compound; space group; case; theory; remark; result
clean monoclinic ZrO2(001); -; ordered monolayer of the alcohol C10H5F17O (R-OH → RO* + H*, R = 1H,1H,2H,2H-perfluorodecyl, H* on a surface anion), molecules packed at 1.86 per nm², 1 to a cell; rev-vdW-DF2; the reference surface relaxed to a lower form; "no. of gauche bonds in tails 0 per cell; avg. no. of bonds to substrate 1 per molecule; distance from the adsorbed molecule's O to the surface Zr it is bonded to 2.03 Å"
Si substituting for Hf near the a-HfO2/a-In3GaZn2O8 interface; -; distance to interface 1 = 2.5 Å, in a-HfO2, O coordination number 8; HSE06; "one site in one model; a metastable level; involves a charge at which the stack's own anions bond to each other; this method missed its lab check; includes rebonding"; mass-weighted distortion ΔQ (+2/+1) 14.3 amu^½ Å
zinc-blende SiGe; F-43m; interstitial vanadium (V, which isn't a vacancy), an ordered alloy, charge +1, spin 2, about Td symmetry, nucleus: Si with 4 Ge at 2.38 to 2.46 Å and 1 V at 2.51 Å, 2.51 Å from the atom with the most spin, mean of 4 alike; r2SCAN on HSE06 geometries; "the ground state is unsure; a mean over unlike nuclei or directions"; local spin population from Voronoi analysis 0.089 electrons
stack of 5 MoSe2 monolayers in AbA CaC AbA BcB CaC order; -; stacking written from the bottom layer up, anion sites capitalized; LDA; not checked against measurements; "valence band maximum with respect to the top-surface vacuum level -5.273 eV; conduction band minimum relative to the top vacuum level -4.496 eV"
a-In-Ga-O (cation ratio In:Ga = 1:5); -; "H atom (of a hydroxyl; nearest O at 0.981 and 1.75 Å; its O has Ga at 2.00 Å (which has 5 O), In at 2.17 Å (6 O), In at 2.43 Å (5 O)) at an O vacancy holding two H (charge +2; as one H on metal and a hydroxyl; the missing O was bonded to 3 Ga; nearest metals Ga at 1.9 Å, Ga at 2.2 Å, Ga at 2.3 Å, In at 3.5 Å and Ga at 3.7 Å)"; HSE06 on r2SCAN geometries; "such values missed their lab check, which had only other elements; a learned potential made the glass"; "²H NMR quadrupolar coupling parameter C_Q 0.238 MHz; EFG tensor asymmetry 0.13"
initially bare Cu(111), then modified (added H: 9.1 per nm²); -; recoil ejection of H from the surface, kick along the outward normal to the H atom, which has 3 H-Cu bonds to the surface and is outermost, 0.66 nm² cell at 0 K, one trajectory after a recoil of 2.72 eV; r2SCAN molecular dynamics; -; "highest force resisting the escape of H from the surface 1.99 eV/Å; outward normal displacement of H at peak force 0.89 Å; θ_exit (from the surface normal, as the H comes clear) 4 degrees; tangential kinetic energy of the hydrogen atom as it breaks free of the surface 0.00 eV; total kinetic energy of the slab atoms at the moment the H comes clear 0.01 eV; displacement of the most displaced slab atom as the hydrogen atom clears the surface 0.03 Å"
GaN(10-10), with one NH2 on each top Ga and one H on each top N; -; "surface Ga atom (bonded to 3 N, and to S of the adsorbate; 1.8 Å below the adsorbate-free surface's top heavy atom) beside the adsorbed product of the step NH2* + H2S → SH* + NH3, coverage 1.01 per nm²"; PBEsol ΔSCF on r2SCAN+rVV10 geometries; "its lab check passed, but had no case like this; its calibration, in a metal, may not carry over; the product may have lower forms"; EB(Ga 2p3/2) (adsorbate-free surface E_vac = 0, calibrated to one experimental line) 1121.10 eV
reaction Ni(CH2CHCH2)(Cp)* → Ni(cyclo[CCHCHCHCH])(CH2CHCH2)* + H* on Ni-terminated δ-Ni2Si(100) (axes b < a < c); -; -; harmonic transition-state theory on RPBE//rev-vdW-DF2; "an adsorbate's ring lies on the surface, and has nearly left its metal; close to its periodic image, so may depend on the cell's size; the barrier may be too low, as DFT didn't follow the whole path"; "log₁₀ of the forward rate constant kf (s⁻¹) at 200 °C -1.9; log₁₀ of the forward rate constant kf (s⁻¹) at 300 °C 0.8; log₁₀ of the forward rate constant kf (s⁻¹) at 400 °C 2.7; common logarithm of the rate constant of the back reaction in s⁻¹ per site, at 300 °C and unit coverages -0.1"
wurtzite aluminium nitride; P63mc, no. 186; H-Ge pair (H_i–Ge_Al), charge +1, spin 1/2, about Cs symmetry, nucleus: Al with 4 N at 1.87 to 1.92 Å, 4.04 Å from the atom with the most spin, mean of 2 alike; DD-PBE0 on HSE06 geometries; this charge is never the stable one; "²⁷Al nuclear quadrupole coupling constant (NQCC) 3.89 MHz; local spin population from Voronoi analysis 0.008 electrons"
nitrogen dangling bond with three Ga neighbours plus an added F atom, near the interface of SiO2 grown on the polar faces of GaN; -; 1.0 Å deep in GaN, interface 2, N-face (000-1) GaN/SiO2; HSE06; "one site in one model; a lower structure may be missing; the passivant doesn't stay bonded at the defect; the defect moves or rebonds away from this site; this method missed its lab check"; "0/-1 trap level above the GaN valence band edge 1.87 eV; -1/-2 trap level above the GaN valence band edge 2.22 eV"
elementary step Nb(CH3)3Cl2* → Nb(CH3)2Cl2* + CH3* over the Si termination of NbSi2(10-12) covered by an additional 13.7 Si atoms per nm²; -; surface cell area 1.53 nm²; r2SCAN+rVV10//rev-vdW-DF2; "the same calculation in rev-vdW-DF2 missed its lab check on clean surfaces' barriers; an adsorbed state may be short-lived; a ligand has nearly left the adsorbed molecule; the layer has a lower arrangement that the search missed; the barrier may be too high, as the path starts above the reactants' lowest state"; activation energy (Ea) relative to the adsorbed reactant state 0.88 eV
GaF3(01-12) slab at its fivefold-coordinated site; -; reaction Ga* + 3 F* + iPrOH(g) → Ga vacancy + GaF2(OiPr)(g) + HF(g) at a top Ga atom (originally bonded to 5 F), 2.01 nm² surface cell; rev-vdW-DF2//r2SCAN+rVV10; r2SCAN+rVV10 missed its lab check on which materials etch; total reaction energy per atom removed 3.84 eV